First-principles data

BN [F-43m], B-site Er | r2SCAN meta-GGA | erbium Bader net charge at a total defect charge of 0: 1.79 e
S3 Se1 Zn4 [#215], point defect $\mathrm{Er_{Zn}}$, chemically ordered alloy | r2SCAN meta-GGA | erbium Bader net charge at a total defect charge of +1: 1.92 e | erbium Bader net charge at a total defect charge of -1: 1.81 e